Calculated properties

Sc2S2Se (Immm), (100) surface, 3.7 Å film
functional: MACE-MPA-0 (machine-learned potential)
surface energy: 0.62 J/m2

trigonal Sc$_{3}$Ir$_{2}$Co (#164), (10$\bar{1}$0) surface plane, 7.7 Å thick film
functional: PBEsol
surface energy: 2.21 J/m2

tetragonal Ti$_{3}$Sn (#139), (100) surface plane, 8.0 Å thick film
functional: r2SCAN
surface energy: 1.73 J/m2

monoclinic Cu$_{2}$HgGeSTe$_{3}$ (#8), (010) surface plane, 12.7 Å thick film
functional: SCAN+rVV10
remark: doubtful: it includes the strain energy of another functional's geometry
surface energy: 0.54 J/m2